DFT results

Ag2Sn2Te3 [P21/c]
functional: r2SCAN
remark: doubtful: it includes the strain energy of another functional's geometry
E_form: -0.06 eV/atom

MnAg3 [I4/mmm]
functional: PBEsol+DMFT
remark: not the ground state
largest paramagnetic-state d-shell local moment at long times: 3.853 Bohr magnetons
max. instantaneous d moment: 3.917 Bohr magnetons

ScPd2Al3 [P6/mmm]
functional: r2SCAN
elastic stiffness c33: 288.4 GPa
elastic stiffness c44: 72.70 GPa
Poisson's ratio νH in the Hill approximation: 0.261
aggregate compressional wave velocity VP: 6.324 km/s
speed of sound (shear waves, polycrystal): 3.595 km/s
Debye temperature derived from elastic moduli: 466.5 K

CuCo2Ni [I-4m2]
functional: LDA
elastic stiffness c12: 200.8 GPa
elastic stiffness c13: 206.8 GPa
elastic stiffness c33: 325.1 GPa
elastic stiffness c44: 151.5 GPa
largest atomic spin magnetic moment: 1.577 Bohr magnetons
magnetocrystalline anisotropy energy E_MCA (positive favors an easy axis): -0.013 meV atom⁻¹